- cubic calcium difluoride (Fm-3m), neutral fluorine monovacancy, 24-atom cell: HSE06+D3(BJ) calculated largest E_g near the Fermi energy 6.552 eV, calculated HOMO-LUMO gap 1.434 eV, net magnetic moment of the simulation cell (spin only) 1 μ_B, maximum site-projected spin moment 0.027 μ_B; vs measured: undoped CaF2 (Fm-3m): band gap = 12.1 eV
- monoclinic S5Se3W4 (Pm): LDA calculated largest E_g near the Fermi energy 0.796 eV, calculated HOMO-LUMO gap 0.796 eV